When an O atom (bonded to 1 In and 2 Ga; 3.85 Å from the defect) at interstitial H (charge -1; as a hydroxyl; nearest metals Ga at 2.7 Å, In at 2.8 Å, In at 2.8 Å, Zn at 2.9 Å and In at 2.9 Å) in amorphous InGaZnO4 is calculated with HSE06 on r2SCAN geometries (remark: such values missed their lab check; a learned potential made the glass; it may ionize in a larger cell; metals trap two of the electrons, and in HSE06 such forms are almost never as stable as charge +1), the quadrupole coupling C_Q of ¹⁷O is 5.64 MHz.
When Cl interstitial in amorphous In2O3 (at a site where it rests at charge -1 as a chloride ion, with Cl bonded to In at 2.52 Å, In at 2.68 Å, In at 2.81 Å, Fermi level at the conduction band minimum, against ½Cl2) is calculated with hybrid DFT (HSE06) (remark: a learned potential made the glass; not checked against measurements; one site in one model; includes a lasting rearrangement of the glass), the formation energy (charge -1) is 0.18 eV.
When Ta2Be in I4/mcm is calculated with PBEsol + Boltzmann transport (remark: the same calculation in r2SCAN missed its lab check; the mean free path is too short for Boltzmann transport to be reliable), the phonon-limited resistivity at 373 K (along a) is 55.2 μΩ cm, the phonon-limited resistivity at 373 K (along c) is 31.8 μΩ cm and the phonon-limited resistivity at 373 K (averaged over directions) is 44.3 μΩ cm.
When the transition state for the abstraction channel leading to Rh(CO)2 + SiCl4 in the gas-phase reaction of RhCl(CO)2 with SiCl3 (doublet path) is calculated with ωB97X-D3(BJ), the magnitude of the imaginary frequency is 89 cm-1, the Rh-Si distance (additional bond between the two reactants) is 2.28 Å, the Rh-Si Mayer bond order (additional bond between the two reactants) is 0.74, the Rh-Cl distance (additional bond between the two reactants) is 2.55 Å, the Rh-Cl Mayer bond order (additional bond between the two reactants) is 0.42 and the total Hirshfeld charge on the first reactant's atoms is 0.07 e.
When an O atom (neighbours In at 2.01 Å (which has 5 O), In at 2.07 Å (5 O), In at 2.08 Å (6 O); 2.83 Å from the defect) at an O vacancy (charge 0; the missing O was bonded to 3 In; nearest metals In at 1.7 Å, In at 1.8 Å, In at 2.2 Å, In at 3.2 Å and Ga at 3.6 Å) in a-In–Ga–Zn–O with cation ratio In:Ga:Zn = 3:1:1 is calculated with r2SCAN ΔSCF (remark: not checked against measurements; a learned potential made the glass), the core-level O 1s binding-energy shift (relative to its element's mean in the defect-free film) is -0.42 eV.
We ran B2GP-PLYP-D3(BJ)//ωB97X-D3(BJ) on the gas-phase dissociative ionization e⁻ + LaH → La⁺ + H + 2 e⁻ (remark: not checked against measurements; an atom's spin-orbit lowering may be too small) and found that its thermochemical threshold energy at 0 K is 8.18 eV.
When [Co(H2O)6]²⁺ + C6H5O⁻ = [Co(C6H5O)(H2O)5]⁺ + H2O (aqueous) (ligand, in any protonation state: phenolate) is calculated with r2SCAN-D4/SMD//B3LYP-D4 with 12 explicit outer waters (remark: the same calculation in ωB97M-V/SMD missed its lab check; the method's mean absolute error on like measurements is 1.9 log units), the log10 of the binding constant at 25 °C is 2.5.
We ran optB88-vdW//rev-vdW-DF2 on WF3 on the (110) surface of tungsten (remark: the same calculation in rev-vdW-DF2 missed its lab check) and found that its adsorption energy (negative if bound) is -5.38 eV and its formation energy (against W(s), HF(g) and H2(g)) is -3.40 eV.
We ran r2SCAN+rVV10//rev-vdW-DF2 on the reaction Ru(EtCp)* → Ru(cyclo[C(CHCH3)CHCHCHCH])* + H* on Al-terminated RuAl(100) (remark: this method puts whole depositions too far uphill) and found that its reaction energy (each species adsorbed separately) is 0.91 eV.
When CuAu-type NbIr (r2SCAN structure) is calculated with LAK + Boltzmann transport with a constant mean free path (remark: the same calculation in r2SCAN missed its lab check; the lattice has imaginary phonons at 295 K in one or more functionals), the ordinary weak-field Hall coefficient at 295 K (negative if electron-like) (field along a) is 0.925 ×10⁻¹⁰ m³/C, the ordinary weak-field Hall coefficient at 295 K (negative if electron-like) (field along c) is 0.311 ×10⁻¹⁰ m³/C and the ordinary weak-field Hall coefficient at 295 K (negative if electron-like) (averaged over directions) is 0.721 ×10⁻¹⁰ m³/C.
When polar orthorhombic HfO2 (space group 29) with cation-site Sr at 3.12% and compensating O vacancies on 1.56% of the O sublattice ((001) film at +2% biaxial strain, one quasi-random Hf31SrO63 cell) is calculated with r2SCAN+rVV10 (remark: not checked against measurements), the lattice constant a is 5.348 Å, the lattice constant b is 5.123 Å and the lattice constant c is 5.010 Å.
When CaNi2Si2 in I4/mmm (r2SCAN structure) is calculated with LAK, the ballistic conductance per area (across the (001) plane) is 0.634 ×10¹⁵ S/m², the ballistic conductance per area (across the (100) plane) is 0.831 ×10¹⁵ S/m², the ballistic conductance per area (across the (110) plane) is 0.795 ×10¹⁵ S/m², the ballistic conductance per area (across the (101) plane) is 0.827 ×10¹⁵ S/m² and the ballistic conductance per area (across the (111) plane) is 0.806 ×10¹⁵ S/m².
When SiH(SiH3)2-Br + OH⁻ (Si-Br cleavage in water, cluster model of halogen-etched Si) (3 further explicit waters, etchant at 1 mol/L, direct path with no adduct) is calculated with r2SCAN-D4/SMD//B3LYP-D4 (remark: this method missed its lab check; the change with temperature is unreliable; rough, as its top isn't a saddle), the log10 of the Eyring rate per bond in s⁻¹ (80 °C, 1 mol/L of etchant) is 6.2.
We ran RPBE//rev-vdW-DF2 on the reaction Al(iPr-amd)(C2H5)2* → Al(iPr-amd)(C2H5)* + C2H5* on Al/Ni-terminated NiAl(110) (iPr-amd: N,N'-diisopropylacetamidinate) (remark: this method puts whole depositions too far uphill) and found that its reaction energy (each species adsorbed separately) is 0.29 eV.
We ran DFT (PBEsol) on boron-doped wurtzite GaN (8.33% of cation sites) ((0001) film at 0% biaxial strain, one quasi-random Ga44B4N48 cell) (remark: not checked against measurements) and found that its electromechanical coupling kt² is 0.9 %.
When TiBr3 on the mixed nitrogen/titanium-terminated TiN (100) surface is calculated with rev-vdW-DF2 (remark: this method missed its lab check), the adsorption energy (negative if bound) is -3.37 eV and the formation energy (against Ti(s), HBr(g) and H2(g)) is -6.09 eV.